Formula & Space group & Case & Method & Remark & Energy of substitution [eV] \\
\hline
LaCuSe2 & P21/c & Cl substituting for Se (3-fold site), 1 in 16 & HSE & doubtful: it includes the strain energy of another functional's geometry & 0.73 \\
ZnO2 & Pa-3 & Cd substituting for Zn, 1 in 16 & SevenNet-l3i5+D3(BJ) (machine-learned potential) & - & 0.86 \\